* rutile SnO2 (P42/mnm, No. 136): PBE0 theoretical band gap 3.08 eV [observed: band gap = 3.5 eV (rutile)]